Calculated properties

Within transition-state theory on optB88-vdW//r2SCAN+rVV10, the reaction H2 → H* + H* on clean (110) surface of copper (10 Pa gas pressure, 1.08 nm² cell) (remark: r2SCAN+rVV10 missed its lab check on barriers) is found to have an activation energy of the reaction from the adsorbed state, from the local Arrhenius slope at 250 °C of 0.48 eV, a decadic logarithm of the rate coefficient in s⁻¹ for reaction out of the adsorbed state at 250 °C of 8.0, a decadic logarithm of the reverse reaction rate constant, k in s⁻¹, at 250 °C of 5.6 and a log10 of the reactive uptake coefficient at 250 °C of -7.4.
the gas-phase ion-pair formation e⁻ + GeMeF → GeMe⁺ + F⁻ + e⁻ was studied in ωB97M-V//ωB97X-D3(BJ) (remark: not checked against measurements), where its thermodynamic threshold (T = 0 K) equals 9.01 eV.
the gas-phase reaction Zr(N(CH3)2)4 + HOSiH2OSiH2OH → Zr(OSiH2OSiH2OH)(N(CH3)2)3 + HN(CH3)2 (second reactant: a molecular model of a pair of neighbouring silanols; surface modeled: silica) was studied in ωB97X-D3(BJ), where its distance between the Zr and N atoms of the reacting bond in the first reactant equals 2.05 angstrom, its Mayer bond order of the reacting Zr-N bond in the first reactant equals 0.90, its Hirshfeld partial charge on the Zr atom of the first reactant equals 0.67 e, its d(H–O) of the reacting bond in the second reactant equals 0.97 angstrom and its second-reactant Mayer bond order for the H–O bond that undergoes reaction equals 0.93.
Within B2GP-PLYP-D3(BJ)//ωB97X-D3(BJ), the gas-phase dissociative ionization e⁻ + 1,3-C4F6 → CF2CFCFCF + F⁺ + 2 e⁻ (parent molecule: hexafluoro-1,3-butadiene) (remark: this method's mean absolute error is over its lab check's limit) is found to have a thermodynamic threshold (T = 0 K) of 22.80 eV.
tetragonal (P42/nmc) HfO2 with Ga on 12.5% of the cation sites and Nb on 12.5% of the cation sites (stress-free, one quasi-random Hf24Ga4Nb4O64 cell) was studied in DFT (LDA) (remark: not checked against measurements; the tetragonal cell is distorted, and is tetragonal only on average), where its shortest axis of the pseudocubic unit cell equals 4.959 angstrom, its pseudocubic lattice parameter bpc, with apc ≤ bpc ≤ cpc equals 4.992 angstrom and its pseudocubic long-axis length equals 5.140 angstrom.
a free pair of neutral sodium and selenium atoms (lowest potential curve found, separated-atom asymptote set to zero) was studied in scalar-relativistic Hartree-Fock (remark: not checked against measurements), where its energy relative to the separated atoms at R = 1.1 Å equals 41.17 eV, its energy relative to the separated atoms at R = 1.2 Å equals 28.39 eV, its energy relative to the separated atoms at R = 1.3 Å equals 20.09 eV, its energy relative to the separated atoms at R = 1.4 Å equals 14.31 eV, its energy relative to the separated atoms at R = 1.5 Å equals 10.07 eV and its energy relative to the separated atoms at R = 1.6 Å equals 6.889 eV.
Within hybrid DFT (HSE06), the O-site N dopant in amorphous InGaZnO (In/Ga/Zn = 2/3/1) (3-fold O site, pre-defect distances 1.83/1.87 Å to Ga and 2.16 Å to In) (remark: a learned potential made the glass; not checked against measurements, and a related check on crystals missed; a single hole may be bound too weakly; one site in one model) is found to have an E_CBM - E(0/1+) of 1.05 eV, an E_CBM - E(1-/0) of 1.23 eV, an E(0/1+) - E_VBM of 1.48 eV and an E(1-/0) - E_VBM of 1.29 eV.
the dissociation of adsorbed CH2CCHCC to adsorbed CHCCHCC and H on Sc/Si-terminated ScSi(010) (unit cell with c < a < b) was studied in r2SCAN+rVV10//rev-vdW-DF2 (remark: the same calculation in rev-vdW-DF2 missed its lab check), where its activation energy (Ea) relative to the adsorbed reactant state equals 1.13 eV.
the reaction ZnCl2(g) + SiH4(g) → Zn(SiH3)Cl(g) + HCl(g) was studied in transition-state theory with Eckart tunneling on CCSD(T)//ωB97X-D3(BJ) (remark: not checked against measurements; its basis overbinds saddles with such heavy atoms, so the barrier is probably too low), where its common logarithm of the high-pressure limiting rate coefficient in cm³ molecule⁻¹ s⁻¹ at 100 °C equals -33.6, its common logarithm of the high-pressure limiting rate coefficient in cm³ molecule⁻¹ s⁻¹ at 200 °C equals -28.9, its common logarithm of the high-pressure limiting rate coefficient in cm³ molecule⁻¹ s⁻¹ at 300 °C equals -25.8 and its common logarithm of the high-pressure limiting rate coefficient in cm³ molecule⁻¹ s⁻¹ at 400 °C equals -23.6.
An O atom (bonded to 1 In, 1 Ga and 2 Zn; to 2 In and 2 Zn without the defect; 3.63 Å from the defect) at an O vacancy (charge 0; the missing O was bonded to 2 In, 1 Ga and 1 Zn; nearest metals In at 2.1 Å, Zn at 2.2 Å, In at 2.3 Å, Ga at 2.4 Å and Zn at 3.3 Å) in amorphous InGaZnO4 (a-InGaZnO4) was studied in HSE06 on r2SCAN geometries (remark: such values missed their lab check; a learned potential made the glass), where its electric quadrupole coupling constant C_Q of the O-17 nucleus equals -1.72 MHz.
An O atom (bonded to 3 Ga; 2.95 Å from the defect) at interstitial H (charge -1; as H on metal; nearest metals Ga at 1.7 Å, In at 2.0 Å, Ga at 3.1 Å, Ga at 3.2 Å and Ga at 3.2 Å) in amorphous In-Ga oxide (In:Ga = 1:5) was studied in DFT (r2SCAN) (remark: such values missed their lab check; a learned potential made the glass; usually not the lowest form at this charge; includes a lasting rearrangement of the glass), where its electric quadrupole coupling constant C_Q of the O-17 nucleus equals 4.86 MHz and its ηQ equals 0.16.
Within LAK on r2SCAN geometries, an O atom (bonded to 2 In, 1 Ga and 1 Zn; 2.89 Å from the defect) at interstitial H (charge +1; as a hydroxyl; nearest metals Zn at 2.5 Å, Zn at 2.6 Å, Ga at 2.7 Å, In at 2.7 Å and In at 2.9 Å) in amorphous oxide with a metal composition of In:Ga:Zn = 2:2:1 (remark: such values missed their lab check; a learned potential made the glass) is found to have an electric quadrupole coupling constant C_Q of the O-17 nucleus of -2.11 MHz.
Au2 on S-deficient monolayer MoS2 (freestanding, one S vacancy per 16 top S sites) (lowest-energy 2D structure, lying flat) was studied in r2SCAN+rVV10, where its shortest Au-Au distance in the cluster equals 2.55 angstrom, its shortest adsorbate–S(surface) distance equals 2.53 angstrom, its Σq_Bader over the cluster atoms equals 0.06 e, its μ_spin(cluster), Hirshfeld equals 0.0 Bohr magnetons and its energy to detach the cluster from the support with its shape held frozen (positive if bound) equals 1.23 eV.
a polar tetragonal (P4mm) PbTiO3(001) slab between the (001) faces of two short-circuited platinum electrodes (17 cation planes thick, ending in TiO2, fcc Pt strained to fit the film, abrupt single-domain model, with Zr in place of all the outermost cations at its top interface, polarized toward the top interface) was studied in PBEsol on r2SCAN+rVV10 geometries (remark: not checked against measurements; a band edge is near the Fermi level in r2SCAN+rVV10, so carriers may spill into the film), where its E⊥ in the film (normal to the film plane, negative if opposing P) equals 2.0 MV/cm.
Within rev-vdW-DF2 on r2SCAN+rVV10 geometries, the reaction Si-C + HF → Si-F + H-C of one molecule with one Si-C bond in hydrogenated amorphous silicon carbonitride (SiCN:H) with 21% H (modelled as Si46N32C26H28) (at one 2.03 Å bond picked for a low transition state, with the attacked Si bonded to 2 N and 2 C, and the leaving C to 4 Si at angles of 112°, 121° and 131° to the bond) (remark: the same calculation in r2SCAN+rVV10 missed its lab check on reaction energies; the glass is a bond-switching model; this glass's gap and easiest reactions may be those of defects) is found to have an energy of reaction from the separated gas molecule and glass, negative when energetically favored of -1.28 eV.
the Mo/o-Hf0.5Zr0.5O2/Mo stack in short circuit ((001)-oriented Pca2_1 film, (110)-oriented metal) (8 cation planes thick, ordered alloy, bcc Mo strained to fit the film, abrupt single-domain model, polarization counted from cubic fluorite, polarized from bottom to top, with one O vacancy between cation planes 3 and 4 from the bottom, on a site that is threefold in the bulk, one per 79 Å², neutral cell, planes counted from the interface that the polarization points away from) was studied in r2SCAN+rVV10 (remark: not checked against measurements; the defect is spread over several sites), where its out-of-plane polar cation–anion displacement δz in cation plane 2 equals 0.12 angstrom, its out-of-plane polar cation–anion displacement δz in cation plane 3 equals 0.18 angstrom, its out-of-plane polar cation–anion displacement δz in cation plane 4 equals 0.31 angstrom, its out-of-plane polar cation–anion displacement δz in cation plane 5 equals 0.32 angstrom, its out-of-plane polar cation–anion displacement δz in cation plane 6 equals 0.33 angstrom and its out-of-plane polar cation–anion displacement δz in cation plane 7 equals 0.33 angstrom.